DFT results

Sn4CuPd [P4/mmm] by MACE-MPA-0 (machine-learned potential) → highest Γ-point phonon frequency of the simulation cell 138.1 cm^-1
Sr2PbO4 (strontium orthoplumbate) [Pbam] by HSE06 hybrid DFT → highest Γ-point phonon frequency of the simulation cell 553.2 cm^-1
MnF3 (manganese(III) fluoride) [Pm-3m] by DFT (PBEsol) → highest Γ-point phonon frequency of the simulation cell 511.8 cm^-1, highest spin moment of any atom 3.453 Bohr magnetons; vs measured: MnF3 (monoclinic, C2/c): ordered moment = 4 μB (for Mn, 4.2 K)
Cs2FrI3Cl6 [C2/m] by r2SCAN meta-GGA → highest Γ-point phonon frequency of the simulation cell 262.0 cm^-1, mixing enthalpy with respect to R-3m FrICl2 and R-3m CsICl2 0.222 meV per atom
PbB2Se2S2 [C2] by r2SCAN meta-GGA → highest Γ-point phonon frequency of the simulation cell 751.1 cm^-1, mixing enthalpy with respect to I422 PbB2Se4 and I422 PbB2S4 5.484 meV per atom
Cu2BeGeSe4 [I-4] by PET-OMat-S (machine-learned potential) → highest Γ-point phonon frequency of the simulation cell 455.2 cm^-1
Au4NaKRb2Se2S2 [Imm2] by HSE06 hybrid DFT → highest Γ-point phonon frequency of the simulation cell 328.0 cm^-1
LaPdIn2 [Cmcm] by MACE-MPA-0 (machine-learned potential) → highest Γ-point phonon frequency of the simulation cell 140.6 cm^-1
Zn6GeO8 [Fm-3m] by DFT (PBEsol) → highest Γ-point phonon frequency of the simulation cell 584.3 cm^-1, ν_VRH 0.334, aggregate compressional wave velocity VP 6.206 km/s, transverse acoustic velocity vT in polycrystalline form 3.099 km/s, Debye temperature derived from elastic moduli 477.1 K
K4H3Br [Pmmm] by r2SCAN meta-GGA → highest Γ-point phonon frequency of the simulation cell 665.9 cm^-1
cubic YOH [F-43m] by DFT-LDA → highest Γ-point phonon frequency of the simulation cell 1103 cm^-1
FeCaOTe [P21/m], at the lattice parameters of CaFeOSe by HSE06 hybrid DFT → highest Γ-point phonon frequency of the simulation cell 549.4 cm^-1